{"compound": "gaseous OsI2", "system": "name: osmium diiodide", "method": "binary-encounter-Bethe (BEB) theory on G0W0 levels//ωB97X-D3(BJ)", "remark": "not checked against measurements", "electron-impact TICS at 10 eV [Å²]": 0.280, "electron-impact TICS at 12 eV [Å²]": 2.04, "electron-impact TICS at 15 eV [Å²]": 5.36, "electron-impact TICS at 20 eV [Å²]": 9.64, "electron-impact TICS at 30 eV [Å²]": 14.4, "electron-impact TICS at 50 eV [Å²]": 17.0}
{"compound": "gaseous V(O)Me2", "system": "name: dimethyloxovanadium", "method": "binary-encounter-Bethe (BEB) theory on Hartree-Fock orbitals with an ωB97M-V threshold", "remark": "not checked against measurements", "electron-impact TICS at 10 eV [Å²]": 0.0649, "electron-impact TICS at 12 eV [Å²]": 0.349}
{"compound": "gaseous WCl2Br", "system": "name: bromodichlorotungsten", "method": "binary-encounter-Bethe (BEB) theory on G0W0 levels//ωB97X-D3(BJ)", "remark": "not checked against measurements", "electron-impact TICS at 10 eV [Å²]": 0.280, "electron-impact TICS at 12 eV [Å²]": 0.845, "electron-impact TICS at 15 eV [Å²]": 3.28, "electron-impact TICS at 20 eV [Å²]": 7.50, "electron-impact TICS at 30 eV [Å²]": 12.5, "electron-impact TICS at 50 eV [Å²]": 16.0}
{"compound": "gaseous GaH3(PMe3)", "system": "name: trihydrido(trimethylphosphine)gallium", "method": "binary-encounter-Bethe (BEB) theory on Hartree-Fock orbitals with an ωB97M-V threshold", "remark": "not checked against measurements", "electron-impact TICS at 10 eV [Å²]": 0.0893, "electron-impact TICS at 12 eV [Å²]": 0.979, "electron-impact TICS at 15 eV [Å²]": 2.53, "electron-impact TICS at 20 eV [Å²]": 6.04}
{"compound": "gaseous WBr6", "system": "name: tungsten hexabromide", "method": "binary-encounter-Bethe (BEB) theory on G0W0 levels//ωB97X-D3(BJ)", "remark": "not checked against measurements", "electron-impact TICS at 10 eV [Å²]": 0.0616, "electron-impact TICS at 12 eV [Å²]": 2.39, "electron-impact TICS at 15 eV [Å²]": 7.81, "electron-impact TICS at 20 eV [Å²]": 16.1, "electron-impact TICS at 30 eV [Å²]": 25.5, "electron-impact TICS at 50 eV [Å²]": 31.4}
{"compound": "gaseous PHEt", "system": "name: ethylhydridophosphorus", "method": "binary-encounter-Bethe (BEB) theory on G0W0 levels//ωB97X-D3(BJ)", "remark": "not checked against measurements", "electron-impact TICS at 10 eV [Å²]": 0.141, "electron-impact TICS at 12 eV [Å²]": 0.663, "electron-impact TICS at 15 eV [Å²]": 1.92, "electron-impact TICS at 20 eV [Å²]": 4.36, "electron-impact TICS at 30 eV [Å²]": 7.73, "electron-impact TICS at 50 eV [Å²]": 10.1}
{"compound": "gaseous TiCl3(dmp)", "system": "name: trichloro(3-dimethylaminopropyl)titanium", "method": "binary-encounter-Bethe (BEB) theory on G0W0 levels//ωB97X-D3(BJ)", "remark": "not checked against measurements", "electron-impact TICS at 10 eV [Å²]": 0.0386, "electron-impact TICS at 12 eV [Å²]": 0.867, "electron-impact TICS at 15 eV [Å²]": 4.58, "electron-impact TICS at 20 eV [Å²]": 11.6, "electron-impact TICS at 30 eV [Å²]": 21.5, "electron-impact TICS at 50 eV [Å²]": 29.3}
{"compound": "gaseous ZrFCl2", "system": "name: dichlorofluorozirconium", "method": "binary-encounter-Bethe (BEB) theory on G0W0 levels//ωB97X-D3(BJ)", "remark": "not checked against measurements", "electron-impact TICS at 10 eV [Å²]": 0.207, "electron-impact TICS at 12 eV [Å²]": 0.419, "electron-impact TICS at 15 eV [Å²]": 1.90, "electron-impact TICS at 20 eV [Å²]": 4.83, "electron-impact TICS at 30 eV [Å²]": 8.59, "electron-impact TICS at 50 eV [Å²]": 11.6}
{"compound": "gaseous SnH2(OH2)", "system": "name: aquadihydridotin", "method": "binary-encounter-Bethe (BEB) theory on G0W0 levels//ωB97X-D3(BJ)", "remark": "not checked against measurements", "electron-impact TICS at 10 eV [Å²]": 0.658, "electron-impact TICS at 12 eV [Å²]": 1.63, "electron-impact TICS at 15 eV [Å²]": 2.99, "electron-impact TICS at 20 eV [Å²]": 4.88, "electron-impact TICS at 30 eV [Å²]": 7.08, "electron-impact TICS at 50 eV [Å²]": 8.28}
{"compound": "gaseous SOCl", "system": "name: chlorooxosulfur", "method": "binary-encounter-Bethe (BEB) theory on G0W0 levels//ωB97X-D3(BJ)", "remark": "not checked against measurements", "electron-impact TICS at 10 eV [Å²]": 0.00810, "electron-impact TICS at 12 eV [Å²]": 0.133, "electron-impact TICS at 15 eV [Å²]": 0.873, "electron-impact TICS at 20 eV [Å²]": 2.58, "electron-impact TICS at 30 eV [Å²]": 5.13, "electron-impact TICS at 50 eV [Å²]": 7.36}
{"compound": "gaseous SnH(NMe2)", "system": "name: (dimethylamido)hydridotin", "method": "binary-encounter-Bethe (BEB) theory on G0W0 levels//ωB97X-D3(BJ)", "remark": "not checked against measurements", "electron-impact TICS at 10 eV [Å²]": 0.659, "electron-impact TICS at 12 eV [Å²]": 1.66, "electron-impact TICS at 15 eV [Å²]": 3.34, "electron-impact TICS at 20 eV [Å²]": 6.52, "electron-impact TICS at 30 eV [Å²]": 10.6, "electron-impact TICS at 50 eV [Å²]": 13.4}
{"compound": "gaseous ScCl2(NHtBu)", "system": "name: (tert-butylamido)dichloroscandium", "method": "binary-encounter-Bethe (BEB) theory on G0W0 levels//ωB97X-D3(BJ)", "remark": "not checked against measurements", "electron-impact TICS at 10 eV [Å²]": 0.0679, "electron-impact TICS at 12 eV [Å²]": 0.559, "electron-impact TICS at 15 eV [Å²]": 3.56, "electron-impact TICS at 20 eV [Å²]": 9.32, "electron-impact TICS at 30 eV [Å²]": 17.2, "electron-impact TICS at 50 eV [Å²]": 23.3}
{"compound": "gaseous SeCl(NHtBu)", "system": "name: (tert-butylamido)chloroselenium", "method": "binary-encounter-Bethe (BEB) theory on G0W0 levels//ωB97X-D3(BJ)", "remark": "not checked against measurements", "electron-impact TICS at 10 eV [Å²]": 0.302, "electron-impact TICS at 12 eV [Å²]": 1.12, "electron-impact TICS at 15 eV [Å²]": 3.58, "electron-impact TICS at 20 eV [Å²]": 8.61, "electron-impact TICS at 30 eV [Å²]": 15.6, "electron-impact TICS at 50 eV [Å²]": 21.0}
{"compound": "gaseous InMe2(CH2tBu)", "system": "name: dimethyl(neopentyl)indium", "method": "binary-encounter-Bethe (BEB) theory on G0W0 levels//ωB97X-D3(BJ)", "remark": "not checked against measurements", "electron-impact TICS at 10 eV [Å²]": 0.355, "electron-impact TICS at 12 eV [Å²]": 1.16, "electron-impact TICS at 15 eV [Å²]": 3.93, "electron-impact TICS at 20 eV [Å²]": 9.95, "electron-impact TICS at 30 eV [Å²]": 18.4, "electron-impact TICS at 50 eV [Å²]": 25.1}
{"compound": "gaseous LaCl2(NHMe)", "system": "name: dichloro(methylamido)lanthanum", "method": "binary-encounter-Bethe (BEB) theory on G0W0 levels//ωB97X-D3(BJ)", "remark": "not checked against measurements", "electron-impact TICS at 10 eV [Å²]": 0.132, "electron-impact TICS at 12 eV [Å²]": 1.07, "electron-impact TICS at 15 eV [Å²]": 3.91, "electron-impact TICS at 20 eV [Å²]": 8.21, "electron-impact TICS at 30 eV [Å²]": 13.7, "electron-impact TICS at 50 eV [Å²]": 18.0}
{"compound": "gaseous InCl(OH2)", "system": "name: aquachloroindium", "method": "binary-encounter-Bethe (BEB) theory on G0W0 levels//ωB97X-D3(BJ)", "remark": "not checked against measurements", "electron-impact TICS at 10 eV [Å²]": 0.167, "electron-impact TICS at 12 eV [Å²]": 0.930, "electron-impact TICS at 15 eV [Å²]": 2.49, "electron-impact TICS at 20 eV [Å²]": 4.79, "electron-impact TICS at 30 eV [Å²]": 7.80, "electron-impact TICS at 50 eV [Å²]": 10.3}
{"compound": "gaseous SeMe(OSiMe3)", "system": "name: methyl(trimethylsiloxo)selenium", "method": "binary-encounter-Bethe (BEB) theory on Hartree-Fock orbitals with an ωB97M-V threshold", "remark": "not checked against measurements", "electron-impact TICS at 10 eV [Å²]": 0.470, "electron-impact TICS at 12 eV [Å²]": 1.08, "electron-impact TICS at 15 eV [Å²]": 2.70, "electron-impact TICS at 20 eV [Å²]": 7.18, "electron-impact TICS at 30 eV [Å²]": 13.6, "electron-impact TICS at 50 eV [Å²]": 18.8}
{"compound": "gaseous SeCl(OSiMe3)", "system": "name: chloro(trimethylsiloxo)selenium", "method": "binary-encounter-Bethe (BEB) theory on G0W0 levels//ωB97X-D3(BJ)", "remark": "not checked against measurements", "electron-impact TICS at 10 eV [Å²]": 0.259, "electron-impact TICS at 12 eV [Å²]": 0.898, "electron-impact TICS at 15 eV [Å²]": 3.18, "electron-impact TICS at 20 eV [Å²]": 8.41, "electron-impact TICS at 30 eV [Å²]": 15.5, "electron-impact TICS at 50 eV [Å²]": 21.0}
{"compound": "gaseous TeCl(SH)", "system": "name: chloro(sulfanyl)tellurium", "method": "binary-encounter-Bethe (BEB) theory on G0W0 levels//ωB97X-D3(BJ)", "remark": "not checked against measurements", "electron-impact TICS at 10 eV [Å²]": 0.362, "electron-impact TICS at 12 eV [Å²]": 1.25, "electron-impact TICS at 15 eV [Å²]": 3.40, "electron-impact TICS at 20 eV [Å²]": 6.70, "electron-impact TICS at 30 eV [Å²]": 10.7, "electron-impact TICS at 50 eV [Å²]": 13.1}
{"compound": "gaseous IrCl(OH)", "system": "name: chloro(hydroxo)iridium", "method": "binary-encounter-Bethe (BEB) theory on G0W0 levels//ωB97X-D3(BJ)", "remark": "not checked against measurements", "electron-impact TICS at 10 eV [Å²]": 0.0351, "electron-impact TICS at 12 eV [Å²]": 0.493, "electron-impact TICS at 15 eV [Å²]": 2.02, "electron-impact TICS at 20 eV [Å²]": 4.68, "electron-impact TICS at 30 eV [Å²]": 8.15, "electron-impact TICS at 50 eV [Å²]": 10.9}
{"compound": "gaseous TiCl2I", "system": "name: dichloroiodotitanium", "method": "binary-encounter-Bethe (BEB) theory on Hartree-Fock orbitals with an ωB97M-V threshold", "remark": "not checked against measurements; its ionization threshold is unsure", "electron-impact TICS at 10 eV [Å²]": 0.0377, "electron-impact TICS at 12 eV [Å²]": 0.553, "electron-impact TICS at 15 eV [Å²]": 2.57}
{"compound": "gaseous MoO2", "system": "name: molybdenum dioxide", "method": "binary-encounter-Bethe (BEB) theory on Hartree-Fock orbitals with an ωB97M-V threshold", "remark": "not checked against measurements", "electron-impact TICS at 10 eV [Å²]": 0.0788, "electron-impact TICS at 12 eV [Å²]": 0.327, "electron-impact TICS at 15 eV [Å²]": 0.914}
{"compound": "gaseous Rh(thd)(CO)2", "system": "name: dicarbonyl(2,2,6,6-tetramethyl-3,5-heptanedionato)rhodium", "method": "binary-encounter-Bethe (BEB) theory on G0W0 levels//ωB97X-D3(BJ)", "remark": "not checked against measurements", "electron-impact TICS at 10 eV [Å²]": 0.643, "electron-impact TICS at 12 eV [Å²]": 2.06, "electron-impact TICS at 15 eV [Å²]": 6.08, "electron-impact TICS at 20 eV [Å²]": 15.5, "electron-impact TICS at 30 eV [Å²]": 29.9, "electron-impact TICS at 50 eV [Å²]": 42.1}
{"compound": "gaseous VH2", "system": "name: vanadium dihydride", "method": "binary-encounter-Bethe (BEB) theory on Hartree-Fock orbitals with an ωB97M-V threshold", "remark": "not checked against measurements; its ionization threshold is unsure", "electron-impact TICS at 10 eV [Å²]": 0.126, "electron-impact TICS at 12 eV [Å²]": 0.763, "electron-impact TICS at 15 eV [Å²]": 1.84, "electron-impact TICS at 20 eV [Å²]": 3.19, "electron-impact TICS at 30 eV [Å²]": 4.60}